Relaxed structures from a DFT study of N on O's site near the interface of amorphous Al2O3 on amorphous InGa3Zn2O8

They can include metastable forms and reference structures, such as a clean host or a free molecule. Learned potentials proposed many of the starting structures, and made any amorphous part.

A periodic cell (Al104Ga60In20NO315Zn40, charge -1), relaxed in HSE06:
540
Lattice="11 11 0 -11 11 0 0 0 25.3497" pbc="T T T"
Ga -2.631 3.938 0.217
O -3.14 9.358 0.225
O 7.854 9.357 0.223
Ga -2.638 14.938 0.223
O 0.267 9.9 0.275
O 0.273 20.895 0.275
In 2.529 3.893 0.396
In 2.525 14.897 0.385
Zn 3.566 11.682 0.638
O -5.378 7.191 0.733
O 5.604 7.194 0.708
Zn -3.483 11.299 0.699
Zn 7.505 11.296 0.68
Zn -7.415 11.68 0.673
Ga -1.424 9.084 0.922
Ga -5.464 16.242 0.944
Ga 5.538 16.241 0.945
Ga -1.428 20.08 0.925
Ga 3.429 7.332 0.973
Ga 3.427 18.329 0.988
O -2.059 5.493 1.146
O 3.678 5.465 1.113
O 3.68 16.463 1.112
In -0.029 6.191 1.228
O 1.504 7.719 1.169
O -5.219 14.183 1.197
O 5.771 14.184 1.189
O -2.071 16.492 1.153
In -0.04 17.183 1.222
O 1.5 18.706 1.177
O -2.021 2.861 1.594
O -2.026 13.862 1.601
Zn -0.075 13.881 1.644
O 0.331 0.993 1.729
Zn -0.071 2.882 1.65
O 3.266 10.134 1.734
O 0.327 11.992 1.725
O -8.038 13.306 1.673
O 2.953 13.302 1.656
O -7.729 10.124 1.752
Zn -9.571 9.688 1.885
Zn 1.426 9.691 1.883
O -2.032 10.538 2.147
O 8.971 10.536 2.139
O -4.728 11.352 2.201
O 6.274 11.355 2.189
O 0.728 4.487 2.345
O -1.131 7.799 2.323
O 0.721 15.488 2.34
O -1.132 18.795 2.328
Ga -4.957 13.099 2.616
Ga 6.038 13.1 2.606
O 3.917 7.825 2.741
O -5.023 5.51 2.786
Zn -2.703 6.415 2.769
O -7.083 7.815 2.754
O -5.024 16.519 2.781
Zn -2.704 17.409 2.785
O -3.759 7.998 3.121
O 7.239 8.001 3.106
Ga -0.722 11.39 3.127
Ga 10.278 11.386 3.126
Zn -2.319 3.672 3.275
Ga -5.398 7.289 3.314
Ga 5.6 7.298 3.306
Zn -2.316 14.667 3.288
Ga 3.836 9.889 3.444
Ga 2.816 13.025 3.442
Ga -7.161 9.884 3.463
In -3.721 10.007 3.481
In 7.28 10.009 3.467
Ga -8.178 13.026 3.457
O 0.364 9.845 3.588
O 0.367 20.843 3.59
O 4.644 13.544 3.85
O 0.941 6.739 3.893
O -3.725 13.442 3.944
O 7.273 13.447 3.932
O -6.351 13.547 3.859
Zn -6.23 15.582 3.909
Zn 4.762 15.581 3.91
O 0.941 17.736 3.904
Ga -0.301 8.087 3.961
Ga -0.298 19.085 3.962
Ga 1.253 4.828 4.078
O -8.139 11.366 4.143
O 2.854 11.365 4.13
Ga 1.248 15.825 4.075
O -1.003 1.834 4.281
O -2.317 5.237 4.304
Zn 2.797 7.144 4.291
O -1.006 12.831 4.289
O -2.321 16.231 4.32
Zn 2.796 18.14 4.305
O -5.592 9.75 4.391
O 5.406 9.756 4.373
O 1.755 2.963 4.575
O 1.752 13.961 4.564
O 3.094 5.216 4.66
O 3.089 16.211 4.663
O 8.613 10.673 4.948
O -8.055 8.925 5.018
O 2.944 8.928 5.007
O -2.391 10.668 4.965
O -5.886 7.213 5.145
O 5.113 7.221 5.133
Zn -9.413 10.348 5.119
Zn 1.586 10.347 5.116
Ga -2.706 12.511 5.222
Ga 8.294 12.516 5.206
O -0.983 8.022 5.633
Ga -5.529 13.456 5.567
Ga 5.468 13.454 5.557
O -5.103 15.261 5.624
O 5.893 15.26 5.622
O -0.982 19.025 5.634
O 0.515 4.7 5.819
O 0.511 15.696 5.818
Zn -0.306 2.909 5.868
Zn -0.316 13.91 5.881
Ga -6.402 8.845 5.971
Ga 4.599 8.854 5.954
O -4.375 12.149 6.112
O 6.63 12.156 6.108
In -3.204 4.975 6.205
In -3.2 15.965 6.232
Zn 4.799 5.869 6.41
Zn 4.789 16.864 6.427
O -2.256 2.852 6.494
In 2.431 3.865 6.521
O -2.255 13.839 6.515
In 2.425 14.862 6.514
Zn -0.262 6.34 6.587
Zn -0.262 17.339 6.591
In -1.891 9.573 6.72
In 9.112 9.579 6.706
O 0.567 10.295 6.7
O -6.96 13.447 6.744
O 4.036 13.448 6.732
O 0.575 21.303 6.705
O -6.47 10.434 6.993
O 4.532 10.441 6.975
O -3.913 9.175 7.242
O 7.092 9.181 7.224
Ga -4.702 10.817 7.386
Ga 6.298 10.819 7.38
O 0.954 2.477 7.451
O -1.821 5.712 7.464
O 1.322 7.067 7.477
O 0.95 13.476 7.461
O -1.811 16.709 7.481
O 1.316 18.076 7.476
O -4.698 17.025 7.647
O 3.619 5.096 7.729
O -4.702 6.006 7.66
O 3.599 16.093 7.734
O -6.787 8.041 7.785
O 4.218 8.05 7.771
Ga 0.849 8.755 7.789
Zn -9.509 11.601 7.794
Zn 1.476 11.596 7.789
Ga 0.854 19.764 7.793
O -2.134 11.254 8.111
O 8.865 11.264 8.089
Ga 4.435 12.928 8.443
O -0.891 8.833 8.479
Ga -6.556 12.926 8.454
In -2.95 13.209 8.524
In 8.043 13.217 8.484
O -0.889 19.863 8.483
Zn 2.876 6.709 8.696
Ga -7.14 9.779 8.671
Ga 3.858 9.788 8.654
O -4.877 12.165 8.704
O 6.122 12.177 8.692
Zn 2.846 17.687 8.719
In -4.83 7.822 8.788
In 6.18 7.832 8.774
O -8.964 9.536 8.92
O 2.035 9.534 8.904
O -7.847 11.741 8.896
O 3.152 11.734 8.876
Ga -5.55 15.841 8.94
O -3.877 14.997 9.028
Ga 5.451 15.832 8.959
O -3.876 3.99 9.075
Ga 0.372 2.751 9.226
Zn -2.221 5.135 9.241
Ga 0.368 13.742 9.237
Zn -2.204 16.112 9.261
O -1.353 3.217 9.527
O -5.524 9.701 9.634
O 5.485 9.714 9.603
O -1.347 14.218 9.569
O 4.478 14.305 9.646
O 0.267 0.881 9.702
O 0.264 11.873 9.71
O -6.509 14.31 9.651
O 1.613 3.971 9.832
Ga 9.608 10.938 9.79
Ga -1.404 10.954 9.822
Ga -1.506 7.924 9.945
O 1.596 14.954 9.875
Ga -1.495 18.916 9.933
O -6.137 6.296 9.973
O 4.865 6.303 9.963
O -3.22 7.311 9.974
O -3.218 18.341 9.973
O -0.938 6.243 10.374
Zn -9.055 11.071 10.393
Zn 1.946 11.056 10.376
O -0.933 17.239 10.368
O 2.109 6.941 10.627
Zn -4.703 11.247 10.582
Zn 6.292 11.246 10.564
O -2.778 12.024 10.582
O 8.225 12.004 10.567
O 2.077 17.896 10.636
Ga 3.083 3.363 10.828
Ga 3.08 14.347 10.844
O -1.201 9.486 11.008
O -1.188 20.483 10.999
In 0.751 5.432 11.173
In 0.699 16.374 11.234
O 3.011 9.798 11.332
O -8.023 9.799 11.358
O 2.448 12.742 11.514
O -8.557 12.778 11.532
In -1.847 2.582 11.673
Zn -3.153 17.329 11.747
Zn -3.125 6.31 11.758
Ga 4.452 6.376 11.768
In -1.832 13.577 11.767
Ga 4.47 17.344 11.782
Ga 2.212 8.295 11.915
Ga 2.207 19.259 11.895
O -0.018 3.555 11.988
O 3.543 4.688 12.036
O -5.682 12.041 12.065
O 5.337 12.017 12.074
O 0.002 14.51 12.126
O -2.782 15.489 12.133
O 3.596 15.651 12.051
O -2.765 4.449 12.159
O -4.892 6.889 12.42
O 6.084 6.944 12.401
Zn 3.682 11.163 12.541
Zn -7.277 11.113 12.566
O -0.664 1.103 12.845
Ga 1.118 1.56 12.846
Ga 1.063 12.545 12.809
Ga -1.125 9.129 12.881
O -0.703 12.016 12.891
Ga -1.119 20.096 12.857
O 3.502 7.462 12.987
O -2.477 7.856 12.962
O 0.642 8.321 12.998
O 3.527 18.468 12.967
O -2.481 18.852 12.966
O 0.652 19.325 13.005
O 0.636 5.65 13.29
O 0.667 16.649 13.306
Ga 6.217 12.847 13.419
Ga -4.813 12.923 13.392
Ga -4.236 8.235 13.541
O 1.979 11.046 13.505
O -8.984 11.091 13.543
Ga 6.765 8.249 13.553
O 8.062 13.099 13.62
O -2.997 13.189 13.578
Al 0.073 4.06 13.704
O -5.03 14.729 13.675
O 6.027 14.658 13.674
Al -3.157 4.082 13.842
Zn 4.101 4.166 13.778
O -4.454 10.021 13.753
O 6.613 10.044 13.79
Al -3.151 15.101 13.821
Zn 4.14 15.11 13.788
Al 0.207 15.066 13.938
O 1.432 13.778 14.048
O 1.315 2.875 14.082
Al 0.725 7.061 14.286
Al 0.746 18.059 14.293
O 9.747 10.025 14.44
O -1.243 9.972 14.506
O -1.434 4.025 14.611
Ga 9.482 11.945 14.594
O -1.447 15.031 14.625
O -3.467 5.602 14.797
Al -7.216 7.507 14.813
Al 3.769 7.504 14.834
Ga -1.346 11.886 14.774
O -3.471 16.618 14.791
O 4.231 5.719 15.034
O 4.248 16.717 15.01
O -5.19 7.613 15.095
O 5.808 7.617 15.095
O -7.576 9.312 15.088
O 3.436 9.309 15.08
Al 2.073 10.488 15.147
O -5.48 12.374 15.09
O 5.576 12.356 15.13
Al -8.938 10.485 15.172
O 2.119 6.794 15.27
Al 6.535 10.842 15.328
Al -4.507 10.854 15.277
O 2.148 17.833 15.272
O -0.625 18.286 15.341
O -0.627 7.253 15.361
O 3.32 3.446 15.515
O 3.384 14.442 15.509
Al -5.086 5.791 15.629
Al -5.087 16.791 15.617
Al -2.199 6.487 15.749
Al -2.18 17.478 15.732
Al 1.503 13.486 15.836
O 0.925 15.349 15.793
O -0.414 1.911 15.898
Al 1.496 2.533 15.857
Al 2.589 5.143 15.9
O -2.939 11.382 15.893
O 8.125 11.372 15.923
Al 2.593 16.134 15.857
Al -1.002 19.995 15.948
Al -0.973 8.959 16.005
O 0.779 9.615 16.032
O 2.44 11.957 16.037
O 0.726 20.667 16.043
O 0.894 4.292 16.13
O -2.68 8.201 16.107
O -8.663 11.98 16.052
N -0.344 12.843 16.102
O -2.679 19.205 16.096
Al -6.167 13.707 16.158
Al 4.858 13.697 16.172
Al -1.105 3.572 16.407
Al -1.184 14.516 16.407
O -5.21 9.81 16.497
O 5.813 9.801 16.521
O -5.139 15.136 16.475
O 5.892 15.129 16.476
Al -4.355 8.223 16.73
Al 6.651 8.206 16.745
Al -6.87 9.359 16.733
Al 4.144 9.372 16.718
O -1.94 5.178 16.944
O -1.963 16.18 16.947
O -2.817 2.872 16.965
O -6.875 7.653 17.024
O 4.116 7.661 17
O -2.878 13.876 17.021
O -4.24 6.376 17.175
O -4.263 17.375 17.184
Al -3.601 4.418 17.368
Al -3.635 15.436 17.382
Al -2.959 12.194 17.466
Al 8.08 12.213 17.486
O 2.72 5.327 17.639
O -8.03 10.213 17.625
O 2.664 16.31 17.606
O 3.012 10.199 17.658
O -6.592 12.961 17.66
O 4.452 12.955 17.673
O 1.717 13.606 17.749
O 1.646 2.542 17.817
Al 1.271 9.62 17.755
Al 1.22 20.635 17.774
Al -8.214 12.039 17.918
Al 2.813 12.049 17.9
O -0.722 9.103 18.067
Al 2.948 17.975 18.146
O -0.712 20.128 18.103
O -0.591 3.469 18.229
Al 1.264 4.359 18.235
Al 2.976 6.997 18.161
Al -0.004 12.762 18.244
O -0.55 14.52 18.196
O 1.502 18.977 18.241
O 1.507 7.963 18.251
O -4.39 11.607 18.334
O 6.658 11.614 18.338
Al 1.282 15.327 18.344
O -4.074 8.542 18.459
O 6.938 8.536 18.473
O 1.006 11.206 18.514
O -1.587 11.784 18.489
O 9.476 11.823 18.498
Al 0.038 1.814 18.563
O 0.209 5.749 18.578
O -10.001 11.207 18.606
O 0.239 16.757 18.597
Al -3.658 6.841 18.924
Al -0.151 7.446 18.948
Al -1.418 16.073 18.928
Al -3.65 17.834 18.94
Al -1.436 5.071 18.959
Al -0.146 18.452 18.95
O -3.396 4.791 19.088
O -1.913 6.877 19.088
O -3.413 15.811 19.097
O -1.901 17.879 19.067
Al -5.759 12.561 19.206
Al 5.257 12.556 19.218
Al -1.465 10.234 19.32
Al 9.568 10.253 19.346
Al -4.53 10.068 19.377
Al 6.487 10.069 19.392
O -6.177 9.359 19.664
O 4.832 9.371 19.664
O -7.487 11.939 19.662
O 3.524 11.942 19.658
O 3.576 6.823 19.789
O 3.55 17.8 19.78
O 1.96 4.272 20.041
O -4.943 6.452 20.091
O 6.068 6.462 20.117
O 0.561 12.907 20.114
O -4.942 13.922 20.132
O 6.065 13.928 20.135
O 1.965 15.255 20.071
O -2.952 10.048 20.222
O 8.075 10.067 20.226
O 0.574 1.892 20.277
Al 1.043 11.19 20.401
Al -9.915 11.149 20.491
Al -4.754 15.714 20.524
Al 6.238 15.714 20.523
Al -6.006 7.833 20.64
Al 5.01 7.85 20.647
O -8.789 9.751 20.607
O 2.173 9.769 20.569
O -5.181 11.473 20.633
O 5.852 11.481 20.63
O -1.123 4.713 20.683
O 0.276 7.507 20.67
O -0.469 10.31 20.735
Al -7.116 10.485 20.677
Al 3.847 10.47 20.658
O -1.142 15.735 20.665
O 0.279 18.517 20.674
Al 3.028 5.501 20.796
Al 3.021 16.491 20.817
O -0.46 21.323 20.781
Al 1.407 3.063 21.221
Al 1.346 14.004 21.186
O 4.453 4.604 21.384
O 4.459 15.612 21.392
Al 0.145 5.837 21.523
Al 1.815 8.171 21.512
Al -4.335 12.835 21.475
Al 6.673 12.843 21.478
Al 0.123 16.84 21.506
Al 1.819 19.148 21.533
O -4.676 8.58 21.642
O 6.34 8.609 21.63
O 1.9 6.27 21.91
O -7.325 8.183 21.891
O 3.675 8.239 21.878
Al -3.31 9.564 21.887
Al 7.707 9.582 21.892
O 1.874 17.241 21.923
O -3.727 4.89 22.035
O -2.661 13.346 21.981
O 8.344 13.359 21.985
O -3.722 15.875 22.038
Al -2.038 4.234 22.148
Al -2.025 15.215 22.139
O 1.066 11.447 22.213
O -8.229 13.448 22.24
O 2.749 13.461 22.223
O -9.902 11.387 22.289
O 0.522 4.001 22.39
O 0.448 14.935 22.365
Al -0.283 10.191 22.548
O -6.993 10.936 22.485
O 3.993 10.952 22.46
Al -6.782 14.386 22.646
Al 4.205 14.378 22.636
Al -0.281 21.172 22.594
O -1.811 9.062 22.702
O -1.81 20.06 22.723
O -1.119 6.046 22.763
O -5.292 13.452 22.843
O 5.704 13.454 22.838
O -1.115 17.04 22.768
O -3.802 11.088 22.858
O 7.205 11.099 22.862
O 0.908 8.857 23.023
Al -8.431 11.827 23.039
Al 2.541 11.834 22.995
O 0.902 19.819 23.04
Al -4.348 5.776 23.443
O 5.089 6.42 23.419
Al -4.348 16.773 23.435
O -5.915 6.405 23.467
Al -1.669 7.484 23.534
Al -6.706 7.924 23.488
Al 4.286 7.934 23.472
Al -5.532 10.81 23.519
Al 5.457 10.818 23.494
Al -2.483 12.349 23.459
Al 8.522 12.357 23.463
Al -1.67 18.475 23.542
O -1.671 3.792 23.941
O -0.972 11.476 23.858
O 10.026 11.479 23.875
O -1.688 14.791 23.949
O -3.337 7.116 24.032
Al 0.081 14.962 24.047
O -3.341 18.114 24.029
Al 0.094 3.977 24.058
O 5.449 9.163 24.142
O -5.546 9.155 24.159
O -6.894 14.481 24.408
O 4.098 14.475 24.399
O 2.954 8.03 24.627
O 2.961 19.032 24.644
O -8.848 11.562 24.695
O 2.132 11.55 24.653
O -4.304 4.59 24.829
Al 1.122 8.405 24.766
Al -5.236 13.591 24.763
Al 5.759 13.593 24.756
O -4.314 15.593 24.829
Al 1.125 19.39 24.78
O -5.827 11.863 24.904
O 5.171 11.862 24.891
O -3.419 12.903 24.865
O 7.58 12.914 24.863
O 0.972 5.153 25.013
O -0.657 7.712 24.977
Al 6.641 8.194 25.042
O 0.963 16.144 24.997
O -0.665 18.706 24.99
O 0.562 2.6 25.062
Al -4.351 8.188 25.056
O 0.553 13.594 25.06
Al 0.438 0.755 25.213
Al 0.429 11.752 25.202
